crystal; symmetry; method; result
ordered Mg0.5Zn0.5O; Pna21, #33; the study of doping limits (r²SCAN, against HSE06's band edges); "Fermi-level limit for hole doping, measured upward from the top of the valence band 0.20 eV; n-type doping limit below the conduction band minimum -1.10 eV"
monoclinic copper germanium sulfide; Cc, #9; the study of doping limits (r²SCAN, against HSE06's band edges); "Fermi-level limit for hole doping, measured upward from the top of the valence band -0.53 eV; n-type doping limit below the conduction band minimum 0.33 eV"
Ba2AgInO4; P4/mmm, #123; the study of doping limits (r²SCAN, against HSE06's band edges); Fermi-level limit for hole doping, measured upward from the top of the valence band 0.21 eV
silicon phosphide; P63/mmc, #194; the study of doping limits (r²SCAN+rVV10, against HSE06's band edges); "Fermi-level limit for hole doping, measured upward from the top of the valence band -0.85 eV; n-type doping limit below the conduction band minimum -1.10 eV; lower of the two doping limits, each measured into the gap from its band edge -1.10 eV"
CaNbO4; P21/c, #14; the study of doping limits (r²SCAN, against HSE06's band edges); Fermi-level limit for hole doping, measured upward from the top of the valence band 0.79 eV
LuTa3O9; P21/m; the study of doping limits (r²SCAN, against HSE06's band edges); "Fermi-level limit for hole doping, measured upward from the top of the valence band 1.36 eV; n-type doping limit below the conduction band minimum -0.24 eV"
CuCdAlTe3; I-42d, #122; the study of doping limits (r²SCAN+rVV10, against HSE06's band edges); "Fermi-level limit for hole doping, measured upward from the top of the valence band 0.19 eV; n-type doping limit below the conduction band minimum 1.026 eV"
HgGaSbTe; Pmn21, #31; the study of doping limits (r²SCAN+rVV10, against HSE06's band edges); Fermi-level limit for hole doping, measured upward from the top of the valence band -0.01 eV
RuIn3; P42/mnm, #136; the study of doping limits (r²SCAN+rVV10, against HSE06's band edges); Fermi-level limit for hole doping, measured upward from the top of the valence band -0.54 eV
Ag2InGaS4; I-4, #82; the study of doping limits (r²SCAN, against HSE06's band edges); "Fermi-level limit for hole doping, measured upward from the top of the valence band 0.11 eV; n-type doping limit below the conduction band minimum 0.19 eV; max(n-type doping limit below CBM, p-type doping limit above VBM) 0.19 eV"
MgAl2SiN4; Pmn21; the study of doping limits (r²SCAN, against HSE06's band edges); "Fermi-level limit for hole doping, measured upward from the top of the valence band 1.77 eV; n-type doping limit below the conduction band minimum 1.19 eV"
chalcopyrite NaPN2; -; the study of doping limits (r²SCAN+rVV10, against HSE06's band edges); "Fermi-level limit for hole doping, measured upward from the top of the valence band 0.71 eV; n-type doping limit below the conduction band minimum 1.84 eV; max(n-type doping limit below CBM, p-type doping limit above VBM) 1.84 eV"
SrYCuTe3; Pnma, #62; the study of doping limits (r²SCAN+rVV10, against HSE06's band edges); "Fermi-level limit for hole doping, measured upward from the top of the valence band -0.18 eV; n-type doping limit below the conduction band minimum 0.408 eV"
BaO3; Aea2, #41; the study of doping limits (r²SCAN, against HSE06's band edges); Fermi-level limit for hole doping, measured upward from the top of the valence band -0.41 eV
rhombohedral bismuth(III) telluride; -; the study of doping limits (r²SCAN+rVV10, against HSE06's band edges); "Fermi-level limit for hole doping, measured upward from the top of the valence band -0.15 eV; n-type doping limit below the conduction band minimum -0.02 eV"
ordered Sn0.5Ge0.5O2; I41md, #109; the study of doping limits (r²SCAN, against HSE06's band edges); "Fermi-level limit for hole doping, measured upward from the top of the valence band 0.90 eV; n-type doping limit below the conduction band minimum -1.72 eV"